{"compound": "aqueous-phase scission of the gallium–oxygen bond in Ga(OH)2(H2O)-OGa(OH)2(H2O) (a molecular model for Ga2O3) by HBr", "system": "3 additional explicit water molecules, 1 M preassociated etchant, incoming ligand binds to the metal first", "method": "PBE0-D3(BJ)/SMD//B3LYP-D4", "remark": "this method missed its lab check; in ωB97M-V/SMD it lies below a neighboring minimum, so is no barrier from that side; includes the metal's uptake of water; the metal may hold too few waters; forms with a further bridge, which can be much lower, were left out", "Gibbs energy of activation Δ‡G for TS1 measured from the isolated reactants (formation of the Ga-Br bond, 25 °C) [kJ mol⁻¹]": -19.8}
{"compound": "gaseous SiMe2Ph⁺", "system": "singlet, cation of: dimethyl(phenyl)silicon", "method": "ωB97X-D3(BJ)", "charge on the Si atom from Hirshfeld population analysis (HPA) [e]": 0.65, "q_Hirshfeld per Me ligand [e]": 0.07, "Hirshfeld charge on the phenyl ligand [e]": 0.21}
{"compound": "a-In–Ga–Zn–O with cation ratio In:Ga:Zn = 2:1:1", "system": "In atom (neighbours O at 2.09, 2.12, 2.19, 2.24 and 2.33 Å; H at 2.07 Å; nearest metal Zn at 3.05 Å; 2.07 Å from the defect) at interstitial H (charge 0; as H on metal; nearest metals Zn at 1.7 Å, In at 2.1 Å, Zn at 2.6 Å, In at 2.8 Å and In at 3.0 Å)", "method": "LAK on r2SCAN geometries", "remark": "a learned potential made the glass; the structure isn't a minimum in HSE06; this form is never the stable one in HSE06", "integrated s spin density within the atom's PAW sphere [electrons]": -0.004, "atomic p spin population (PAW sphere) [electrons]": 0.002, "d spin density integrated over the atom's PAW sphere [electrons]": 0.008}
{"compound": "quartz (SiO2)", "space_group": "P3221", "system": "Si-site Sc (ScSi), total spin moment of 1 μB in the 0 charge state and 0 μB in the -1 charge state", "method": "HSE06", "transition level ε(0/-) measured from the VBM [eV]": 1.44, "transition level ε(0/-) measured down from the CBM [eV]": 6.38}
{"compound": "Ru(0001) surface with a 1/4 ML p(2×2) oxygen adlayer in hcp hollow sites", "system": "N atom (in C6H18N3Ti; bonded to 2 C and Ti; one of 2 alike) of the adsorbed product of the step Ti(NMe2)4 → Ti(NMe2)3* + NMe2*, surface coverage 0.99 nm⁻²", "method": "r2SCAN ΔSCF on r2SCAN+rVV10 geometries", "remark": "not checked against measurements; the product may have lower forms", "initial-state part of the N 1s shift (relative to N bonded to 2 C and Ti in gaseous Ti(NMe2)4, after adding the adsorbate-free surface's work function) [eV]": 1.76}
{"compound": "diamond cubic Si", "space_group": "Fd-3m", "system": "S on Si's site next to a vacancy of Si, charge +1, spin 1/2, about Cs symmetry, nucleus: Si with 4 Si at 2.35 to 2.36 Å, 3.83 Å from the atom with the most spin, mean of 2 alike", "method": "HSE06", "Voronoi spin population of the atom [electrons]": 0.037, "PAW-sphere s spin population of the atom [electrons]": 0.003, "PAW-sphere p spin population of the atom [electrons]": 0.014, "d-projected spin magnetization within the atom's PAW sphere [electrons]": 0.001}
{"compound": "low-density a-InGaZnO4 (ρ = 5.24 g/cm³)", "system": "O atom (bonded to 2 Ga and 1 Zn; 3.84 Å from the defect) at an O vacancy holding one H (charge -1; as H on metal; the missing O was bonded to 2 Ga and 1 Zn; nearest metals Ga at 1.7 Å, Ga at 1.8 Å, Zn at 3.1 Å, Zn at 3.3 Å and In at 3.4 Å)", "method": "LAK on r2SCAN geometries", "remark": "such values missed their lab check; a learned potential made the glass; metals trap two of the electrons, and in HSE06 such forms are almost never as stable as charge +1", "¹⁷O QCC (C_Q) [MHz]": 4.69}
{"compound": "C54 TiSi2 (101) twin boundary with B substituting for Si", "system": "solute density 2.49 per nm², axis labels chosen so that a < b < c", "method": "LAK + Landauer transport", "remark": "the same calculation in r2SCAN missed its lab check on pure metals' clean boundaries; may not be converged", "segregation-induced change in GB specific resistance [fΩ m²]": -0.038, "AR [fΩ m²]": 0.926, "mean probability of electron backscattering at the interface [%]": 37.5, "Landauer conductance per unit area [×10¹⁵ S/m²]": 0.4046}